K2HgSeTe (P21/m)
functional: HISS+SOC
calculated band gap: 1.75 eV

monoclinic zinc diarsenide, Sb-on-Zn substitution (site 2 of 2), substitution level 1/8
functional: hybrid DFT (HSE06)
remark: doubtful: it includes the strain energy of another functional's geometry
substitution energy: 2.39 eV

Co2Pt3Ni (0001) surface (P-3m1), 6.4-Å-thick slab
functional: PBEsol+SOC
largest spin moment on one atom: 1.994 μB
largest orbital moment on one atom, in size: 0.099 μB

MgPtCuIn (F-43m)
functional: DFT (r2SCAN)
volume: 16.2 Å³ per atom

Y6AsPSb4 (Cmmm)
functional: DFT (LDA)
volume: 25.9 Å³ per atom

Ga3AlN2P2 (Amm2), neutral antisite Al on the Ga sublattice (site 2 of 2), 32-atom cell, chemical potentials of the pure elements
functional: PET-OMat-S (machine-learned potential)
formation energy: -1.05 eV

AgZn3InS5 (P1), Mg-on-Zn substitution (site 1 of 6), substitution level 1/12
functional: hybrid DFT (HSE06)
calculated widest gap near the Fermi level: 2.455 eV
calculated gap between filled and empty levels: 2.455 eV

Fe3Co2Pd (110) surface (P4/mmm), 3.8-Å-thick slab
functional: PBEsol+SOC
work function: 4.83 eV

Cd2Zn3Se2Te3 (010) surface (Cm), 4.3-Å-thick slab
functional: N12-SX
calculated band gap: 3.02 eV

titanium disilicide (P3212), Ca-on-Ti substitution, substitution level 1/9
functional: hybrid DFT (HSE06)
density of states within about 0.4 eV of the Fermi level: 0.358 states/eV per atom

TiMoC (110) surface (I41md), 6.0-Å-thick slab
functional: r²SCAN+SOC
density of states within about 0.2 eV of the Fermi level: 0.539 states/eV per atom

Fe3PdNi4 (Pmma), neutral antisite Pd on the Fe sublattice (site 1 of 3), 32-site supercell
functional: WC
density of states within about 0.4 eV of the Fermi level: 0.889 states/eV per atom
spin polarisation near the Fermi level: -53.34 %
net spin moment of the cell: 42.02 μB
largest spin moment on one atom: 2.831 μB

RbAgS3 (001) surface (C2/c), 14.0-Å-thick slab
functional: hybrid DFT (HSE06)
ionization energy: 5.09 eV

MgPd2Cu (P4/mmm), neutral B at an interstitial site, 32-site supercell
functional: BEEF-vdW
density of states within about 0.4 eV of the Fermi level: 0.260 states/eV per atom

ScHfIr2 (100) surface (I4/mmm), 4.4-Å-thick slab
functional: r²SCAN+D3(BJ)
remark: doubtful: it includes the strain energy of another functional's geometry
surface energy: 2.19 J/m²

NaBH3 (P-1), K-on-Na substitution, substitution level 1/12
functional: r²SCAN+D3(BJ)-ATM
substitution energy: -0.11 eV

Nb8Rh (110) surface (I4/mmm), 13.7-Å-thick slab
functional: DFT (PBEsol)
work function: 4.62 eV

Zr2Sn2S3Se5 (P3m1), As-on-Se substitution (site 2 of 5), substitution level 1/20
functional: hybrid DFT (HSE06)
remark: doubtful: a missing or small moment may come from starting with too little spin, or none
calculated widest gap near the Fermi level: 0.569 eV
calculated gap between filled and empty levels: 0.000 eV
net spin moment of the cell: 0.000 μB
largest spin moment on one atom: 0.000 μB

KCuCl2 (10-10) surface (R-3m), 9.8-Å-thick slab
functional: DFT (PBEsol)
mean distance to the nearest neighbour: 2.302 Å
distance between the film's outermost nuclei: 8.267 Å
shortest distance between two atoms: 2.054 Å

MgAu8Al2 (110) surface (C2/m), 7.7-Å-thick slab
functional: SCAN+rVV10
remark: doubtful: it includes the strain energy of another functional's geometry
surface energy: 1.27 J/m²

SrBi2HfO6 (R3), Sb-on-Bi substitution (site 2 of 2), substitution level 1/6
functional: hybrid DFT (HSE06)
lattice constant a: 6.051 Å
lattice constant c: 15.47 Å
mean distance from the doped site to its 6 nearest neighbours: 2.490 Å
change in volume per atom: 3.188 %

Mg2ZnAs2 (P3m1)
functional: hybrid DFT (HSE06)
calculated widest gap near the Fermi level: 1.137 eV
calculated gap between filled and empty levels: 1.137 eV

strontium metasilicate (010) surface (Pna21), 16.9-Å-thick slab
functional: HSE12s
calculated smallest direct gap: 5.579 eV

RuFe2Al3 (P4/mmm), neutral antisite Ru on the Al sublattice (8-fold site), 24-atom cell, chemical potentials of the pure elements
functional: SevenNet-l3i5 (machine-learned potential)
remark: doubtful: it relaxed to a cell whose proportions differ from the given one's by over 8%
formation energy: 1.53 eV